Relaxed structures from a DFT study of N(CH3)2 adsorbed on Co/Si-terminated CoSi(100) precovered with 12.8 Si per nm²

They can include metastable forms and reference structures, such as a clean host or a free molecule. Learned potentials proposed many of the starting structures, and made any amorphous part.

A slab (C2Co48H6NSi63), relaxed in rev-vdW-DF2 with the first 48 atoms held:
120
Lattice="12.4992 0 0 -3.1248 9.3744 0 0 0 25" pbc="T T F"
Co 0 2.219 6
Co 6.25 2.219 6
Co 3.125 5.344 6
Co 9.374 5.344 6
Co 0 8.469 6
Co 6.25 8.469 6
Si 0.983 0 6.055
Si 7.232 0 6.055
Si 4.107 3.125 6.055
Si 10.357 3.125 6.055
Si 0.983 6.25 6.055
Si 7.232 6.25 6.055
Si 4.687 0.58 6.874
Si 10.937 0.58 6.874
Co 2.468 1.562 6.929
Co 8.718 1.562 6.929
Si 1.562 3.704 6.874
Si 7.812 3.704 6.874
Co -0.657 4.687 6.929
Co 5.593 4.687 6.929
Si -1.562 6.829 6.874
Si 4.687 6.829 6.874
Co 2.468 7.812 6.929
Co 8.718 7.812 6.929
Co 4.687 2.468 8.21
Co 10.937 2.468 8.21
Co 1.562 5.593 8.21
Co 7.812 5.593 8.21
Co -1.562 8.718 8.21
Co 4.687 8.718 8.21
Si 0.58 1.562 8.264
Si 6.829 1.562 8.264
Si 3.704 4.687 8.264
Si 9.954 4.687 8.264
Si 0.58 7.812 8.264
Si 6.829 7.812 8.264
Co 5.344 0 9.139
Co 11.594 0 9.139
Si 3.125 0.983 9.084
Si 9.374 0.983 9.084
Co 2.219 3.125 9.139
Co 8.469 3.125 9.139
Si 0 4.107 9.084
Si 6.25 4.107 9.084
Co -0.906 6.25 9.139
Co 5.344 6.25 9.139
Si 3.125 7.232 9.084
Si 9.374 7.232 9.084
Si 7.24 0.015 10.45
Co 0.03 2.21 10.415
Co 6.238 2.236 10.433
Co 3.159 5.334 10.419
Co 9.359 5.351 10.432
Si 0.99 6.255 10.45
Co -0.016 8.477 10.426
Co 6.28 8.456 10.415
Si 4.107 3.124 10.524
Si 10.362 3.132 10.454
Si 7.23 6.237 10.526
Si -2.146 9.369 10.518
Si 4.67 0.569 11.305
Si 10.961 0.568 11.28
Co 8.712 1.573 11.298
Si 1.593 3.69 11.28
Si 7.797 3.693 11.322
Co -0.656 4.693 11.291
Si -1.574 6.813 11.306
Si 4.714 6.823 11.278
Co 2.46 7.827 11.278
Co 2.456 1.552 11.429
Co 8.71 7.801 11.418
Co 5.579 4.692 11.457
Co 10.966 2.465 12.538
Co 1.601 5.593 12.538
Co 4.718 8.721 12.535
Co 4.687 2.369 12.693
Co 7.814 5.499 12.715
Co -1.562 8.625 12.691
Si 0.575 1.546 12.809
Si 6.859 1.538 12.775
Si 3.702 4.671 12.813
Si 9.987 4.651 12.766
Si 0.605 7.783 12.754
Si 6.827 7.79 12.782
Si 3.167 7.188 13.339
Si 9.432 0.911 13.385
Si 0.062 4.039 13.369
Co -0.833 6.136 13.52
Co 2.275 9.269 13.535
Co 8.534 3.017 13.55
Co 2.196 3.112 13.594
Si 9.44 7.152 13.631
Co 8.436 9.364 13.59
Si 3.165 0.888 13.65
Si 6.294 4.03 13.688
Co 5.29 6.273 13.681
Si 4.877 2.675 15.045
Si 8.182 5.848 15.097
Si -1.341 8.962 15.068
Si 8.411 1.696 15.532
Si 0.819 3.062 15.546
Si -0.927 4.815 15.525
Si 3.89 6.101 15.525
Si 6.311 7.124 15.539
Si 2.151 7.902 15.504
Si 10.233 0 15.598
Si -0.08 0.834 15.644
Si 6.134 0.758 15.559
Si 9.333 3.877 15.574
Si -0.12 7.028 15.559
Si 2.999 3.882 15.713
H 5.99 4.553 16.904
N 5.174 6.518 16.969
H 4.439 8.443 17.491
C 5.689 5.301 17.65
C 4.795 7.528 17.983
H 4.9 4.873 18.289
H 6.563 5.567 18.265
H 3.991 7.131 18.621
H 5.673 7.769 18.605

A slab (C2Co48H6NSi63), relaxed in rev-vdW-DF2 with the first 48 atoms held:
120
Lattice="12.4992 0 0 -3.1248 9.3744 0 0 0 25" pbc="T T F"
Co 0 2.219 6
Co 6.25 2.219 6
Co 3.125 5.344 6
Co 9.374 5.344 6
Co 0 8.469 6
Co 6.25 8.469 6
Si 0.983 0 6.055
Si 7.232 0 6.055
Si 4.107 3.125 6.055
Si 10.357 3.125 6.055
Si 0.983 6.25 6.055
Si 7.232 6.25 6.055
Si 4.687 0.58 6.874
Si 10.937 0.58 6.874
Co 2.468 1.562 6.929
Co 8.718 1.562 6.929
Si 1.562 3.704 6.874
Si 7.812 3.704 6.874
Co -0.657 4.687 6.929
Co 5.593 4.687 6.929
Si -1.562 6.829 6.874
Si 4.687 6.829 6.874
Co 2.468 7.812 6.929
Co 8.718 7.812 6.929
Co 4.687 2.468 8.21
Co 10.937 2.468 8.21
Co 1.562 5.593 8.21
Co 7.812 5.593 8.21
Co -1.562 8.718 8.21
Co 4.687 8.718 8.21
Si 0.58 1.562 8.264
Si 6.829 1.562 8.264
Si 3.704 4.687 8.264
Si 9.954 4.687 8.264
Si 0.58 7.812 8.264
Si 6.829 7.812 8.264
Co 5.344 0 9.139
Co 11.594 0 9.139
Si 3.125 0.983 9.084
Si 9.374 0.983 9.084
Co 2.219 3.125 9.139
Co 8.469 3.125 9.139
Si 0 4.107 9.084
Si 6.25 4.107 9.084
Co -0.906 6.25 9.139
Co 5.344 6.25 9.139
Si 3.125 7.232 9.084
Si 9.374 7.232 9.084
Co 0.031 2.214 10.416
Co 6.236 2.229 10.429
Co 3.158 5.333 10.416
Co 9.359 5.35 10.428
Si 0.992 6.259 10.45
Co -0.011 8.477 10.423
Co 6.279 8.461 10.418
Si 0.98 0 10.512
Si 7.239 0.011 10.458
Si 4.105 3.117 10.518
Si 10.364 3.131 10.454
Si 7.227 6.243 10.522
Si 4.668 0.568 11.307
Si 10.97 0.571 11.281
Co 8.714 1.574 11.299
Si 1.596 3.688 11.287
Si 7.799 3.693 11.307
Co -0.66 4.697 11.292
Si -1.58 6.812 11.298
Si 4.718 6.825 11.281
Co 2.466 7.834 11.298
Co 2.455 1.554 11.43
Co 5.583 4.675 11.434
Co 8.702 7.804 11.425
Co 10.976 2.472 12.543
Co 1.589 5.59 12.534
Co 4.72 8.723 12.554
Co 4.702 2.371 12.683
Co 7.813 5.499 12.693
Co -1.558 8.62 12.658
Si 6.856 1.544 12.775
Si 0.59 1.567 12.807
Si 3.694 4.708 12.777
Si 9.984 4.657 12.768
Si 0.61 7.782 12.759
Si 6.833 7.807 12.808
Si 9.443 0.921 13.373
Si 0.054 4.057 13.373
Si 3.164 7.182 13.376
Co 8.519 3.027 13.545
Co -0.848 6.157 13.525
Co 11.594 0.001 13.604
Si 3.157 0.87 13.641
Co 5.326 6.254 13.599
Si 9.418 7.138 13.641
Co 2.263 9.307 13.562
Co 2.227 3.14 13.665
Si 6.29 4.01 13.656
Si 4.542 2.931 14.908
Si -1.436 8.918 14.996
Si 7.99 5.859 15.056
Si 6.354 0.631 15.47
Si 8.532 1.705 15.533
Si 0.77 3.101 15.547
Si 9.274 3.951 15.545
Si -0.977 4.851 15.515
Si 3.959 6.245 15.523
Si 2.191 7.895 15.524
Si 7.121 9.318 15.548
Si -0.12 7.044 15.565
Si -0.091 0.835 15.735
Si 6.145 7.106 15.709
Si 2.854 4.155 15.823
N 5.238 1.865 16.384
H 3.598 0.508 16.532
H 6.694 3.387 16.779
C 4.162 1.198 17.172
C 5.946 2.791 17.318
H 3.471 1.966 17.558
H 5.211 3.475 17.77
H 4.615 0.642 18.007
H 6.442 2.205 18.107
